Calculated properties

According to r2SCAN+rVV10, 1T-HfSe2 in No. 164 (ε_biax = +1% in the (0001) plane, all other strains zero) (remark: without LO-TO splitting) has an ω_max(Γ) of 217 cm^-1.

At the PBEsol level, CoNiPdSi6 in No. 156 shows a density of states N(E) averaged over approximately EF ± 0.2 eV of 0.211 states/eV per atom.